First-principles data

Calculations on NiSi2 (space group Fm-3m) with PBEsol+DMFT yield a largest lasting moment of a d shell in the paramagnet of 0.024 μB and a largest instantaneous moment of a d shell of 0.975 μB. Calculations on MgZrRhIn (space group F-43m) with LDA+SOC yield a theoretical band gap of 0.49 eV. With vdW-DF2, we obtain for a two-dimensional crystal of monoclinic Ge2ZrF8 (space group C2/m) (2L) a hole mass (harmonic mean over directions) of 1.753 m_e. With HISS, we obtain for the (001) surface of ScCrO3 (space group Pnma) (5.0 Å film) (remark: not the ground state) an ionization energy of 7.18 eV. Calculations on cubic Ga2Ti6O (111) (space group Fm-3m) (thickness t = 4.6 Å) with DFT-PBEsol yield a surface energy of 2.31 J/m2. With DFT-HSE06, we obtain for Cu incorporated on the Mg sublattice in bridgmanite (MgSiO3) (1-in-8 replacement) a lattice constant a of 4.922 Å, a lattice constant b of 6.874 Å, a lattice constant c of 4.787 Å, a mean distance from the doped site to its 8 nearest neighbours of 2.255 Å and a change in volume per atom of 0.200 %. With HSE06+D3, we obtain for a two-dimensional crystal of rhombohedral Bi2SSe2 (space group R3m) (1-layer slab) a theoretical smallest direct gap of 1.970 eV and a hole mass (harmonic mean over directions) of 1.511 m_e. Calculations on P incorporated on the Al sublattice in 3R-AlCuO2 (1-in-16 replacement) with DFT-r2SCAN yield a lattice constant a of 2.862 Å, a lattice constant c of 16.99 Å, a mean distance from the doped site to its 6 nearest neighbours of 2.028 Å and a change in volume per atom of 1.522 %.